compound & symmetry & functional & result \\
\hline
HfTi2N3 & P21/m & r²SCAN & K0 277 GPa \\
Ca₂Cu₃As & R3̄m & PET-OMat-S (machine-learned potential) & shear modulus (VRH average) 27.66 GPa; VRH-averaged elastic modulus E 72.01 GPa; C11 119.4 GPa; C12 41.54 GPa; C13 47.01 GPa; C33 61.97 GPa \\